rhombohedral ZrMnO3 (space group R-3) by GGA-PBEsol => calculated band gap 1.89 eV